Calculated properties

Within PET-MAD-S 1.6 (machine-learned potential), Hg2Zn3S4Se (R3m) is found to have a lowest optical phonon at the zone centre (negative if imaginary) of 17.79 cm⁻¹. ZrSiC₂ (R3m) (+3.6% biaxial strain in the (0001) plane) was studied in GGA-PBEsol, where its lowest optical phonon at the zone centre (negative if imaginary) equals 145.0 cm⁻¹. Within GGA-PBEsol, a 2D slab of PbCl₂ (lead dichloride) (on the lattice of PbBr2) is found to have a lowest optical phonon at the zone centre (negative if imaginary) of 75.57 cm⁻¹. Within PBE+D3(BJ), LiBiCl₄ (C2/m) is found to have a lowest optical phonon at the zone centre (negative if imaginary) of 65.32 cm⁻¹. Within DFT-LDA, SnZnSeTe (Pm) is found to have a lowest optical phonon at the zone centre (negative if imaginary) of 42.13 cm⁻¹. InGa₂N₂Sb (Imm2) was studied in PET-OMat-S (machine-learned potential), where its lowest optical phonon at the zone centre (negative if imaginary) equals 60.35 cm⁻¹. WHfSi₂O₈ (Pm) was studied in CHGNet 0.3.0 (machine-learned potential), where its lowest optical phonon at the zone centre (negative if imaginary) equals 81.46 cm⁻¹. A sheet of GaTe (-1.2% biaxial strain in its plane) was studied in DFT-LDA, where its lowest optical phonon at the zone centre (negative if imaginary) equals 44.16 cm⁻¹. ferroelectric lithium metatantalate (R3c) (+1.5% uniaxial strain along [11-20]) was studied in GGA-PBEsol, where its lowest optical phonon at the zone centre (negative if imaginary) equals 137.9 cm⁻¹. TiSnSe₄ (P3m1) (+2.25% uniaxial strain along [0001], other dimensions held) was studied in DFT-LDA, where its lowest optical phonon at the zone centre (negative if imaginary) equals 16.65 cm⁻¹. ZrSSe (P3m1) was studied in optB88-vdW, where its lowest optical phonon at the zone centre (negative if imaginary) equals 109.9 cm⁻¹. Within MACE-MPA-0 (machine-learned potential), W₃Ag (P2/m) is found to have a lowest optical phonon at the zone centre (negative if imaginary) of 48.49 cm⁻¹. Within GGA-PBE, Zr₃TiN₄ (P4/mmm) (+1.5% biaxial strain in the (001) plane, other dimensions held) is found to have a lowest optical phonon at the zone centre (negative if imaginary) of 135.0 cm⁻¹. Within PET-OMat-S (machine-learned potential), SiSn (R3̄m) is found to have a lowest optical phonon at the zone centre (negative if imaginary) of 51.24 cm⁻¹. SrZrO₃ (strontium zirconium oxide) (Pm3̄m) (at 20 GPa) was studied in rigid-ion Morse (force field), where its lowest optical phonon at the zone centre (negative if imaginary) equals 125.0 cm⁻¹. TlRbSn₂I₆ (P4/mmm) was studied in PBE+D3(BJ), where its lowest optical phonon at the zone centre (negative if imaginary) equals -55.82 cm⁻¹. Within PET-OMat-S (machine-learned potential), WNi (P4/mmm) (-3.6% biaxial strain in the (001) plane, other dimensions held) is found to have a lowest optical phonon at the zone centre (negative if imaginary) of 186.9 cm⁻¹. Within GGA-PBEsol, TiN (titanium mononitride) (+1.5% biaxial strain in the (001) plane) is found to have a lowest optical phonon at the zone centre (negative if imaginary) of 488.8 cm⁻¹. Within GGA-PBE, alpha-germanium monotelluride is found to have a lowest optical phonon at the zone centre (negative if imaginary) of 90.89 cm⁻¹. InS (C2/m) (-1% biaxial strain in the (001) plane) was studied in r2SCAN+rVV10, where its lowest optical phonon at the zone centre (negative if imaginary) equals 66.49 cm⁻¹. Al₂NP (P4̄m2) was studied in DFT-LDA, where its lowest optical phonon at the zone centre (negative if imaginary) equals 213.8 cm⁻¹. Within optB88-vdW, CdGa₂S₄ (cadmium gallium sulfide) (Fd3̄m) is found to have a lowest optical phonon at the zone centre (negative if imaginary) of 92.74 cm⁻¹. Within EAM (force field), hexagonal close-packed zirconium (-1% uniaxial strain along [11-20]) is found to have a lowest optical phonon at the zone centre (negative if imaginary) of 83.92 cm⁻¹. ReSSe (P6̄m2) was studied in rev-vdW-DF2, where its lowest optical phonon at the zone centre (negative if imaginary) equals 18.97 cm⁻¹.